DFT results

Compound & Space group & measured & Theory & Enthalpy of formation [eV/atom] \\
\hline
TiAu2 & I4/mmm & - & r2SCAN+rVV10, corrected for spin-orbit coupling & -0.52 \\
tetragonal MnO4Pb2 & P-421c, no. 114 & - & BLYP & -1.48 \\
FeB-type HfSi & Pnma, no. 62 & formation enthalpy -34 kcal/mol (298 K, listed as formation energy) & revPBE & -0.79 \\
calcite-type BO3V & R-3c, no. 167 & - & revPBE & -2.16 \\
L12 FeNi3 & Pm-3m, no. 221 & - & optB88-vdW & -0.09 \\
chalcopyrite CdP2Sn & - & formation enthalpy -89.8 kJ/mol & vdW-DF2 & -0.12 \\
cubic AlNbO6Sr2 & Fm-3m, no. 225 & - & r²SCAN & -3.29 \\
trigonal In2S6Zn3 & P3m1, no. 156 & - & GGA-PBE & -0.64 \\